Within r2SCAN+rVV10, C₂H₆ adsorbed on the (0001) face of β-Si₃N₄ carrying 6.0 × 10¹⁴ cm⁻² NH₂ and 6.0 × 10¹⁴ cm⁻² NH (intact molecule, surface coverage 0.67 nm^-2) is found to have a surface preparation energy (distortion to the adsorption geometry) of 0.00 eV, an adsorbate deformation energy of 0.00 eV, a ΔE_int of the deformed adsorbate and slab of -0.23 eV and a nonlocal correlation contribution to the adsorption energy (dispersion) of -0.15 eV.

A missing indium atom (VIn) in zincblende InP (charge -2, spin 1/2, about C3v symmetry, nucleus: P with 3 In at 2.56 Å, with the most spin) was studied in PBEsol on HSE06 geometries, where its integrated spin magnetization in the atom's Voronoi volume equals 0.564 electrons.

A hydroxyl's H at interstitial H (charge +1) in amorphous ternary oxide containing gallium and zinc in a mole ratio of 1 to 5 was studied in HSE06 on r2SCAN geometries (remark: such values missed their lab check, which had only other elements; a learned potential made the glass; some sites include a lasting rearrangement of the glass), where its mean abs(C_Q) for ²H over 8 sites equals 0.261 MHz, its min abs(C_Q) for ²H over 8 sites equals 0.187 MHz, its max abs(C_Q) for ²H over 8 sites equals 0.299 MHz and its 1σ dispersion in the magnitude of C_Q (e²qQ/h) for ²H over 8 sites equals 0.047 MHz.

The reaction Al-O + HF → Al-F + H-O of one molecule with one Al-O bond in Zr₂Al₂O₇ with an amorphous structure (at one 1.84 Å bond picked for a low transition state, with the attacked Al bonded to 5 O, and the leaving O to 2 Al and 1 Zr at angles of 99° and 106° to the bond, before the molecule comes) was studied in r2SCAN+rVV10 (remark: a learned potential made the glass), where its Bader atomic charge Q of the attacked aluminum centre equals 2.51 e and its Bader charge of the leaving oxygen equals -1.54 e.